According to r²SCAN, Sc2Fe3Si3 (Cmmm) has a volume of 14.8 Å³ per atom.
According to r2SCAN+rVV10, Ag3Ga2P3 (No. 115) has a volume of 18.5 Å³ per atom.
According to r2SCAN+rVV10, HgGeMoBr6 (No. 2) has a volume of 31.8 Å³ per atom.
At the r2SCAN+rVV10 level, MnTaNb2S6 (P6322) shows a volume of 18.1 Å³ per atom.
According to r2SCAN+U+rVV10, VN2O7 (No. 2) has a volume of 14.8 Å³ per atom.
At the r²SCAN level, TiGaSn (No. 65) (non-spin-polarized) shows a volume of 20.2 Å³ per atom.
At the r²SCAN level, ScMnC2 (Amm2) shows a volume of 11.1 Å³ per atom.
According to r²SCAN, Sc3N (C2/m) has a volume of 18.3 Å³ per atom.
According to r²SCAN, LaSc2Ge3 (No. 63) has a volume of 21.9 Å³ per atom.
At the r2SCAN+rVV10 level, MgSn2Sb2 (No. 5) shows a volume of 34.4 Å³ per atom.
At the r²SCAN level, CuBeTiPN4 (No. 82) shows a volume of 9.6 Å³ per atom.
According to r²SCAN, Sr2AgCdSnBi (No. 156) has a volume of 29.8 Å³ per atom.
At the r2SCAN+U+rVV10 level, Bi3NiO6 (No. 1) shows a volume of 14.8 Å³ per atom.
At the r²SCAN level, Hf4TiC5 (No. 87) shows a volume of 12.1 Å³ per atom.
At the r2SCAN+rVV10 level, Cu3SnS8 (R-3) shows a volume of 17.3 Å³ per atom.
According to r²SCAN, SrRu2O4 (No. 109) has a volume of 13.8 Å³ per atom.